At the RPBE level, a single Ru adatom on the Cu(111) surface whose outermost layer is one-quarter Ga (remark: the same calculation in r2SCAN+rVV10 missed its lab check on metal adatoms; the added element's arrangement is assumed) shows an adsorption energy from the free atom (negative if bound) of -2.981 eV.